First-principles data

crystal, symmetry, system, functional, remark, result
β-ZnB4O7, -, -, r²SCAN, -, position of the hole polaron level relative to the valence band edge 1.69 eV; hole self-trapping energy 0.45 eV
LaPS, "Pnma, orthorhombic", -, r2SCAN+rVV10, -, formation energy -1.9 eV atom⁻¹
Li4Rh8SbTe3, "Pm-3m, cubic", neutral antimony vacancy defect (Vac_Sb), r2SCAN+rVV10, -, change in total cell magnetization due to one vacancy -4.46 Bohr magnetons
Ag8Mg15HgGa8Te32, I-4, -, HSEsol, -, atomic volume 31 Å³ per atom
Hf4Re3Al, "Pmmm, orthorhombic", (001) facet, r²SCAN, -, surface energy σ 2.3 J/m^2
Ho3Er3MnBi2, "P-62m, hexagonal", (21-30) facet, r²SCAN, -, surface energy σ 1.0 J/m^2
TiV2N, "P4/nmm, tetragonal", (001) facet, RPBE, "on (001), N next to Ti, H to N", DFT-RPBE energy of side-by-side NH3 dissociation products 0.44 eV
Ti2V2Co, I4/mmm, (110) surface, RPBE, "on (110), next to Ti and V", "ΔE‡(N2* dissociation, RPBE) 0.75 eV; DFT-RPBE energy of side-by-side N2 dissociation products -5.24 eV"
Fe6AlSn, "P4/mmm, tetragonal", (111) facet, r²SCAN, -, surface energy σ 1.8 J/m^2
CdAlSbS, Pna21, (100) surface, r²SCAN, -, surface energy σ 0.4 J/m^2
V7Ge, "Im-3m, cubic", -, r²SCAN, -, shear modulus G 72 GPa; Young's modulus (Y) 192 GPa
Zr5Al3C, "P63/mcm, hexagonal", -, r²SCAN, -, shear modulus G 68 GPa; Young's modulus (Y) 168 GPa
ZrIrSi, "Pnma, orthorhombic", -, r²SCAN, -, D_calc 10.75 g/cm³; ΔE vs. competing phases -117 meV/atom; cohesion energy 7.03 eV atom⁻¹; density of states at the Fermi level 0.57 per eV per atom
beta-GeS2, -, tungsten dopant on a germanium site (W_Ge), "the study of a defect (r2SCAN+rVV10, against HSE06's band edges)", -, "defect formation energy (DFE) with EF at the center of the band gap, under defect-favoring growth conditions 2.51 eV"
bonaccordite (Ni2FeO2(BO3)), -, -, r2SCAN+U, -, largest local moment 3.96 Bohr magnetons; saturation magnetization 0.41 T; energy by which FM order is favored over the best competing order -46 meV per magnetic atom
Y3AgN, "Cmcm, orthorhombic", neutral nitrogen vacancy defect (Vac_N), r²SCAN, -, change in total cell magnetization due to one vacancy 0.63 Bohr magnetons
Hf8N5, P-4m2, (100) surface, r²SCAN, -, surface energy σ 1.8 J/m^2
SrSiO3, "P-1, triclinic", -, r2SCAN+rVV10, -, "electron density-of-states effective mass 0.48 m0; m*_DOS,h 6.96 m0; smallest vertical gap to the next band up among states near the conduction band edge 1.22 eV; smallest principal value of the conduction-band effective mass tensor 0.45 m0; effective electron mass mn* in the direction of largest mass 0.52 m0; magnitude of the exchange splitting of the conduction band edge 0.00 eV"
SmCuW2O8, P-1, (01-1) surface, r²SCAN, -, surface energy σ 0.6 J/m^2
Zr4Al3, P6/mmm, (10-13) surface, r²SCAN, -, workfunction 3.9 eV
Ta4ZnB, P4/mcc, (210) surface, r²SCAN, -, surface energy σ 2.9 J/m^2
SrAu2As4, Fddd, (117) surface, r²SCAN, -, workfunction 4.2 eV
Y35ScMo6O72, P1, -, HSE, -, calculated electronic band gap 3.6 eV
NiAsS, "P213, cubic", -, r²SCAN, the magnetic order is undecided, net magnetization 0.1 μ_B/atom